rev-vdW-DF2//r2SCAN+rVV10 run on amorphous Al2O3 with 7.2 OH per nm², reaction O-H* + MoO2Cl2 → O-MoO2Cl* + HCl at a full inhibitor layer of butylsilane (bound by SiH3(nBu) + H* → SiC4H11* + H2; 2.7 per nm²), 1.11 nm² cell (remark: not checked against measurements; one patch of a glass that a learned potential made; the slab has a lower form) finished: energy of the transition state with respect to the separated reactants = -0.24 eV, energy barrier with respect to the adsorbed state = 0.38 eV, ΔE, separated reactants → adsorbed products = -0.55 eV, E(separated products) − E(separated reactants) = -0.21 eV
transition-state theory on r2SCAN+rVV10 run on amorphous MoO3 with 4.1 OH per nm² (a model of molybdenum's native oxide), carrying the product of Ru(cymene)(chd) → Ru(cymene)* + chd, reaction Ru(cymene)* + H2 → RuH(cymene)* + H* (with that H on an atom that held the fragment), 1.46 nm² supercell, gas pressure 10 Pa (remark: not checked against measurements; a lower path may exist; from a constrained structure, not a true saddle; includes a rearrangement of the surface; one patch of a glass that a learned potential made; the precursor's own reaction is doubtful; the product can fall back, so it assumes a further step that takes 1 s; with estimated vibrations) finished: log10(net TOF / s⁻¹) at 150 °C, without competing reactions = -8.4, log10(net TOF / s⁻¹) at 250 °C, without competing reactions = -8.8, log10(net TOF / s⁻¹) at 350 °C, without competing reactions = -9.0, log10(net TOF / s⁻¹) at 450 °C, without competing reactions = -9.1
rev-vdW-DF2//r2SCAN+rVV10 run on silicon (100) surface, 2×1 dimer reconstruction, with one hydrogen atom on each dimer atom, reaction Ru(acac)2(CO)2 → RuC12H14O6* (in which the surface's Si-Si bond parts; Ru(acac)2(CO)2 = bis(acetylacetonato)dicarbonylruthenium), lateral cell area: 2.36 nm² (remark: r2SCAN+rVV10 missed its lab check on barriers) finished: energy barrier with respect to the adsorbed state = 2.14 eV, energy of the transition state with respect to the separated reactants = 1.60 eV
transition-state theory on r2SCAN+rVV10 run on methylated a-SiO2 representing SiOCH, with surface densities of 2.8 nm⁻² for Si-CH3 and 1.4 nm⁻² for OH, reaction O-H* + Mn(iPr-amd)2 → O-Mn(iPr-amd)* + HiPr-amd (Mn(iPr-amd)2 = bis(N,N'-diisopropylacetamidinato)manganese), 1.45 nm² supercell, gas pressure 10 Pa (remark: not checked against measurements; an upper limit; one patch of a glass that a learned potential made; the slab may have a lower form) finished: Arrhenius activation energy for product desorption into the gas phase at 250 °C = 1.53 eV, log10 of the attempt frequency for desorption of the volatile product in s⁻¹ at 250 °C = 19.8, log10 k in s⁻¹ for the product desorption step at 250 °C = 5.1